{"formula": "P on N's site in free-standing monolayer h-BN", "xc": "r2SCAN+rVV10", "preferred charge state when the Fermi level lies at the middle of the band gap [e]": 0.00}
{"formula": "Ti/2H-WS2 (adatom on a free-standing monolayer, ε_xx = ε_yy = +4%)", "xc": "rev-vdW-DF2", "preferred charge state when the Fermi level lies at the middle of the band gap [e]": 0.00}
{"formula": "phosphorus atom replacing sulfur in a free-standing 1T-HfS2 monolayer", "xc": "HSE06", "remark": "a charge is only barely stable", "preferred charge state when the Fermi level lies at the middle of the band gap [e]": -1, "maximum stable charge state [e]": 2, "minimum stable defect charge q_min [e]": -1}
{"formula": "Ti on Se's site in free-standing monolayer 2H-WSe2", "xc": "dielectric-dependent range-separated hybrid r2SCAN", "preferred charge state when the Fermi level lies at the middle of the band gap [e]": 0.00, "maximum stable charge state [e]": 1, "minimum stable defect charge q_min [e]": -1}